Simulation summary

| crystal | case | method | remark | result |
|---|---|---|---|---|
| Ta(CH3)2Cl* → Ta(CH3)2* + Cl* on the Al-terminated Al3Ta(110) surface | - | harmonic transition-state theory on r²SCAN+rVV10//rev-vdW-DF2 | the same calculation in rev-vdW-DF2 missed its lab check on barriers | log10 of the rate constant of the forward reaction in s⁻¹ at 200 °C 7.3; log10 of the rate constant of the forward reaction in s⁻¹ at 300 °C 8.3; log10 of the rate constant of the forward reaction in s⁻¹ at 400 °C 9.0; log₁₀(k_−1/s⁻¹), reverse step, per site with θ = 1 for each reacting adsorbate, T = 300 °C 10.0 |
| wurtzite ZnO doped with 66.7% Mg on the cation sites | (0001) growth plane, -1% biaxial strain, disorder represented by a single quasi-random Mg32Zn16O48 supercell | GGA-PBEsol | not checked against measurements | a-axis lattice parameter 3.234 angstrom; c-axis lattice parameter 5.184 angstrom |
| non-crystalline InGaZnO4 formed by cooling at 3 kelvin per picosecond | 24 Ga atoms, non-defective cell, melt-quench realization 2 | LAK on r²SCAN geometries | such values missed their lab check; a learned potential made the glass | site-averaged absolute value of C_Q for ⁷¹Ga (all Ga sites) 17.6 MHz; average absolute ⁷¹Ga NQCC (C_Q) across the 21 sites bonded to 4 O atoms 17.2 MHz; average absolute ⁷¹Ga NQCC (C_Q) across the 3 sites bonded to 5 O atoms 20.3 MHz |
| a-SiC:H with 42 at.% H (modeled as Si40C44H60) | one NH3 molecule, at the bottleneck of one simulation cell, centered 1.47 Å from the nearest atom of the unperturbed glass, shortest guest–host contact H···H 1.69 Å | transition-state theory on r²SCAN+rVV10 | not checked against measurements; the glass is a bond-switching model; a lower path may be missing; uncertain by an order of magnitude or more; a real film may be far more permeable | base-10 logarithm of the gas permeability of that cell in mol/(m·s·Pa) at 25 °C in the dilute limit -31.9; base-10 logarithm of the gas permeability of that cell in mol/(m·s·Pa) at 200 °C in the dilute limit -25.8; base-10 logarithm of the gas permeability of that cell in mol/(m·s·Pa) at 400 °C in the dilute limit -22.7 |